Calculated properties

trigonal BaUZrS6 (P-31c, No. 163) was studied in r2SCAN+rVV10, where its zz component of the Ba electric-field-gradient tensor in its principal axis system equals -0.42 ×10²¹ V/m², its asymmetry parameter η of the Ba EFG tensor equals 0.00, its magnitude of the Ba quadrupole coupling constant equals 2.38 MHz, its Ba NQR frequency ν_NQR (highest line) equals 1.19 MHz, its zz component of the U electric-field-gradient tensor in its principal axis system equals -10.4 ×10²¹ V/m² and its asymmetry parameter η of the U EFG tensor equals 0.00. Within r2SCAN+rVV10, monoclinic Rb2La2PaS6 (C2/m, No. 12) is found to have a first-neighbor distance r(Pa–S) of 2.74 Å, a first-neighbor distance r(La–S) of 2.88 Å and a first-neighbor distance r(Rb–S) of 3.36 Å. Within DFT-r2SCAN, tetragonal SrMgIn2 (P4/mmm, No. 123) is found to have an imaginary part of the interband dielectric function at 0.5 eV of 54, an imaginary part of the interband dielectric function at 0.75 eV of 46, an imaginary part of the interband dielectric function at 1 eV of 33, an imaginary part of the interband dielectric function at 1.25 eV of 23, an imaginary part of the interband dielectric function at 1.5 eV of 20 and an imaginary part of the interband dielectric function at 2 eV of 10. Within r2SCAN+U, Na2AgNiF6 (P21/c) is found to have a saturation magnetization of 0.093 T. Sc6AuC4 (Cmcm) was studied in DFT-r2SCAN, where its unscreened plasma frequency equals 2.09 eV, its Fermi velocity vF (rms) equals 2.99 ×10⁵ m/s, its ρλ equals 41.4 ×10⁻¹⁶ Ω m², its plasma frequency along the direction where it is lowest equals 0.93 eV, its largest intraband plasma frequency equals 3.30 eV and its ρ × λ (best axis) equals 18.9 ×10⁻¹⁶ Ω m². The 119Sn Mössbauer spectrum of Ag2FeSnS4 (I-42m) was studied in DFT-r2SCAN, where its δIS (Sn, rel. to CaSnO3 or SnO2) equals 1.61 mm/s, its Sn quadrupole splitting equals -0.25 mm/s, its zz component of the Sn electric-field-gradient tensor in its principal axis system equals 2.98 ×10²¹ V/m² and its asymmetry parameter η of the Sn EFG tensor equals 0.04. Within r2SCAN+rVV10, monoclinic La4PTe2Se (P2/m, No. 10) is found to have an elastic stiffness constant C11 of 112 GPa, an elastic stiffness constant C12 of 34.7 GPa, an elastic stiffness constant C13 of 52.4 GPa, an elastic stiffness constant C22 of 114 GPa, an elastic stiffness constant C23 of 52.1 GPa and an elastic stiffness constant C33 of 98.6 GPa. Within DFT-r2SCAN, monoclinic Sr6Au3Zn (P2_1/m, No. 11) is found to have a first-neighbor distance r(Au–Zn) of 2.81 Å, a nearest-neighbour spacing d(Au–Au) of 2.98 Å and a first-neighbor distance r(Sr–Au) of 3.11 Å. monoclinic Cs3KSb2O5 (Cm, No. 8) was studied in r2SCAN+rVV10, where its hole eff. mass (9° from [10−1]) equals 2.4 mₑ, its effective mass of holes at 24° to the ab-plane normal equals 5.3 mₑ and its effective mass of holes in the b direction equals 7.2 mₑ. Within DFT-r2SCAN, trigonal Ni2ZnSi2 (P-3m1, No. 164) is found to have an E_form of -0.38 eV atom⁻¹. tetragonal HfZn2Si (P4/mmm, No. 123) was studied in DFT-r2SCAN, where its average net Bader charge per Hf atom equals 1.35 e, its average net Bader charge per Zn atom equals -0.22 e and its average net Bader charge per Si atom equals -0.91 e. Within r2SCAN+rVV10, orthorhombic CsYbInSe3 (Cmcm, No. 63) is found to have an unscreened plasma frequency of 1.11 eV, a Fermi velocity vF (rms) of 1.55 ×10⁵ m/s, a ρλ of 115 ×10⁻¹⁶ Ω m², a plasma frequency along the direction where it is lowest of 0.29 eV, a largest intraband plasma frequency of 1.65 eV and a ρ × λ (best axis) of 50.8 ×10⁻¹⁶ Ω m².